Simulation summary

the splitting of a free TeCl(NiPr2) molecule into neutral Te(NiPr2) and Cl fragments was studied in ωB97M-V//ωB97X-D3(BJ) (remark: not checked against measurements), where its bond dissociation energy (BDE) at 0 K equals 2.74 eV.

Within LAK on r2SCAN geometries, an O atom (neighbours Ga at 1.93 Å (which has 6 O), Ga at 2.02 Å (5 O), In at 2.22 Å (6 O), In at 2.23 Å (6 O); 3.0 Å from the defect) at an O vacancy (charge +2; the missing O was bonded to 2 In and 1 Ga; nearest metals Ga at 2.0 Å, In at 2.2 Å, In at 2.6 Å, In at 3.0 Å and Ga at 3.4 Å) in amorphous indium-gallium oxide (2:1 In:Ga) (remark: such values missed their lab check; a learned potential made the glass; the sign means little, as η is near 1) is found to have a ¹⁷O QCC (C_Q) of 2.07 MHz and a η (EFG) of 0.93.

Within binary-encounter-Bethe (BEB) theory on G0W0 levels//ωB97X-D3(BJ), gaseous SrCp2 (name: bis(cyclopentadienyl)strontium) (remark: not checked against measurements) is found to have a Maxwellian electron-impact ionization rate coefficient at T_e = 2 eV of 1.7e-15 m³/s, a Maxwellian electron-impact ionization rate coefficient at T_e = 3 eV of 1e-14 m³/s, a Maxwellian electron-impact ionization rate coefficient at T_e = 5 eV of 5.2e-14 m³/s and a Maxwellian electron-impact ionization rate coefficient at T_e = 10 eV of 2.3e-13 m³/s.

The reaction O(surface) + 2 HF(g) → 2 F(surface) + H2O(g) on rearranged form of fluorinated α-Al2O3(1-102), with terminal F and bridging F, after replacing 4.9 O per nm² by 2 F each (simulation cell with a 1.22 nm² cross-section parallel to the surface) was studied in RPBE//r2SCAN+rVV10 (remark: not checked against measurements; a rebuilt layer, which a real surface needn't reach), where its coverage-averaged reaction energy, 0 → this coverage equals -1.15 eV and its average ΔE of reaction over the coverage range from 3.3 per nm² to the present coverage equals -0.98 eV.